{"compound": "HfTiV2Si4 (hafnium titanium vanadium silicide)", "space_group": "Pmmm", "method": "PET-MAD-S 1.6 (machine-learned potential)", "volume [Å³ per atom]": 14.3}
{"compound": "AuPdSn2", "space_group": "P-31m", "system": "at 4 GPa", "method": "PBE", "volume [Å³ per atom]": 21.4}